According to RPA, on RPBE's structures, a (001)-oriented surface of PtAgAu4 in No. 63 (sites: 1) has a RPA adsorption energy of OH of 0.98 eV, a RPA adsorption energy of OOH of 4.32 eV and a RPA adsorption energy of OH relative to that of OOH of -3.34 eV.